First-principles data

When Cu2Bi2Te (P-3m1) is calculated with r²SCAN, the net magnetic moment μ is 0.00 μB per atom. We ran r2SCAN+rVV10 on tetragonal BaSi₂ (I4₁/amd) and found that its net magnetic moment μ is 0.00 μB per atom. We ran r²SCAN on orthorhombic YPO₄ (Cmcm) and found that its net magnetic moment μ is 0.00 μB per atom. We ran r²SCAN on PdIn2 (Fm-3m) and found that its net magnetic moment μ is 0.00 μB per atom. We ran GGA-PBEsol on Y2Pd6B (Fm-3m) and found that its net magnetic moment μ is 0.00 μB per atom. When SrSn2As2 (R-3m) is calculated with vdW-DF-cx, the net magnetic moment μ is 0.00 μB per atom. We ran r²SCAN on tetragonal SrMg₃Hg (P4/nmm) and found that its net magnetic moment μ is 0.00 μB per atom. We ran r2SCAN+D4 on rhombohedral Bi2Se3 (R-3m) and found that its net magnetic moment μ is 0.00 μB per atom.